VC in P6_3/mmc, hexagonal, started as wurtzite by PET-MAD-S 1.6 (machine-learned potential) -> E − E_rocksalt 59.00 meV per atom
NaI in I41/amd by r2SCAN+D4 -> E − E_rocksalt 133.5 meV per atom
PbS in F-43m by LDA (remark: doubtful: it includes the strain energy of another functional's geometry) -> E − E_rocksalt 303.9 meV per atom
CsCl-type AgCl by PBE+D3(BJ) -> E − E_rocksalt 94.09 meV per atom
wurtzite LiF by r2SCAN+D3(BJ) -> E − E_rocksalt 59.14 meV per atom
B4 MgO by LDA (remark: doubtful: it includes the strain energy of another functional's geometry) -> E − E_rocksalt 141.7 meV per atom
ZrC in P63/mmc, started as NiAs type by PET-OMat-S (machine-learned potential) -> E − E_rocksalt 545.7 meV per atom
GeTe in Ibam by LDA (remark: doubtful: it includes the strain energy of another functional's geometry) -> E − E_rocksalt 165.7 meV per atom
zinc-blende HfN by LDA (remark: doubtful: it includes the strain energy of another functional's geometry) -> E − E_rocksalt 393.8 meV per atom
cinnabar CdTe by optB86b-vdW (remark: doubtful: it includes the strain energy of another functional's geometry) -> E − E_rocksalt -32.18 meV per atom
anti-NiAs-type NbN by PET-OMAD-S (machine-learned potential) -> E − E_rocksalt -154.2 meV per atom
KCl in P6_3/mmc, hexagonal by PBE -> E − E_rocksalt 41.27 meV per atom
LiCl in Pm-3m by PBE -> E − E_rocksalt 282.6 meV per atom
GeSe in P6_3mc, hexagonal by PBE (remark: doubtful: it includes the strain energy of another functional's geometry) -> E − E_rocksalt 101.7 meV per atom
WC-type VN in P-6m2, hexagonal by MACE-MPA-0 (machine-learned potential) -> E − E_rocksalt 49.02 meV per atom
SrO in P6_3/mmc, hexagonal, started as wurtzite by rigid-ion Morse (force field) -> E − E_rocksalt 152.3 meV per atom
PbSe in I4/mmm by rVV10 -> E − E_rocksalt 1.09 meV per atom
NiAs-type MgS by AM05 -> E − E_rocksalt 26.51 meV per atom
NbC in F-43m, cubic by SCAN (remark: doubtful: it includes the strain energy of another functional's geometry) -> E − E_rocksalt 525.9 meV per atom
GeS in Ibam, orthorhombic by r2SCAN (remark: doubtful: it includes the strain energy of another functional's geometry) -> E − E_rocksalt -3.89 meV per atom
SnTe in Pm-3m by MS2 (remark: doubtful: it includes the strain energy of another functional's geometry) -> E − E_rocksalt 204.4 meV per atom
TiC in P6_3/mmc, hexagonal by PBEsol (remark: doubtful: it includes the strain energy of another functional's geometry) -> E − E_rocksalt 303.3 meV per atom
B2 RbF by AM05 (remark: doubtful: it includes the strain energy of another functional's geometry) -> E − E_rocksalt 99.15 meV per atom
ScAs in F-43m by PBE (remark: doubtful: it includes the strain energy of another functional's geometry) -> E − E_rocksalt 496.6 meV per atom
zinc-blende ScN in F-43m by PBEsol -> E − E_rocksalt 374.3 meV per atom
YN in P6_3/mmc, hexagonal, started as NiAs type by PBEsol (remark: doubtful: it includes the strain energy of another functional's geometry) -> E − E_rocksalt 365.0 meV per atom
PbTe in Pm-3m, cubic by PET-MAD-S 1.6 (machine-learned potential) -> E − E_rocksalt 275.4 meV per atom
B2 CaTe by PBEsol -> E − E_rocksalt 289.9 meV per atom
BaS in P6_3/mmc, hexagonal, started as NiAs type by PET-MAD-S 1.6+D3(BJ) (machine-learned potential) -> E − E_rocksalt 108.3 meV per atom
NiAs-type MgSe by rSCAN -> E − E_rocksalt 10.20 meV per atom
BaO in P63/mmc by rigid-ion Morse (force field) -> E − E_rocksalt 194.0 meV per atom
AlN in P6_3/mmc, hexagonal by PBEsol -> E − E_rocksalt 165.3 meV per atom